SrSbAsO₆ [P312], neutral interstitial H, 27 atoms/cell | AM05 | net spin moment of the cell 0.984 μB | largest spin moment on one atom 0.261 μB
CuGdOSe [P4/nmm], Sb incorporated on the Se sublattice, 1 in every 8 substituted | vdW-DF2 (remark: doubtful) | net spin moment of the cell 55.67 μB | largest spin moment on one atom 6.730 μB